DFT results

| compound | symmetry | functional | result |
|---|---|---|---|
| ordered ScIn0.2Ga0.8 | P4/mmm | r2SCAN meta-GGA | mean Bader effective charge QB of Sc 1.35 e; mean Bader effective charge QB of In -1.19 e; mean Bader effective charge QB of Ga -1.39 e |
| ZrCu2Cd | Fm-3m | r2SCAN meta-GGA | spectral reflectance R(λ) at 450 nm 44 %; spectral reflectance R(λ) at 550 nm 38 %; spectral reflectance R(λ) at 633 nm 45 %; spectral reflectance R(λ) at 650 nm 49 % |